Computed values

CuBe₂AlSe₄ (I4̄) | r²SCANh | computed least direct gap: 3.00 eV | density: 4.58 g/cm³